Calculated properties

- (001) SnF₄, ligand transfer F* + BCl3 → Cl* + BFCl2, which hands Cl to a top Sn atom (originally bonded to 6 F), surface area of 1.65 nm² per cell: r2SCAN+rVV10 Cl-Sn distance at the transition state (a bond that the reaction forms) 2.95 Å, B-F distance at the transition state (a bond that the reaction forms) 1.67 Å, B-Cl distance at the transition state (a bond that the reaction breaks) 1.87 Å, F-Sn distance at the transition state (a bond that the reaction breaks) 2.00 Å, lower bound on the transition state's imaginary frequency 106 cm-1